DFT results

4-atom Ni cluster on α-cristobalite SiO2(101) with 4.9 F per 100 Å², lowest-energy structure found, unreacted with the surface by r2SCAN+rVV10 (remark: this method missed its lab check; an atom lies within the surface; includes the cost of raising sunken adatoms to the surface; rests on an intact structure that is metastable against reacting with the surface) -> energy to detach one atom as an isolated adatom 2.18 eV
3-atom Zn cluster on bare Ti-terminated TiN(111), lowest-energy structure found, unreacted with the surface by RPBE (remark: the same calculation in r2SCAN+rVV10 missed its lab check; the program warned about an electronic state; the slab's magnetism may be an artefact) -> energy to detach one atom as an isolated adatom 0.15 eV